| formula | symmetry | case | method | mean binding energy of O in the voids [eV per atom] | swelling on filling with O [%] | O atoms taken up per formula unit |
|---|---|---|---|---|---|---|
| AgPbCu2Pd3O8 | C2/m, No. 12 | element: O | r2SCAN | 0.04 | 0.5 | 2 |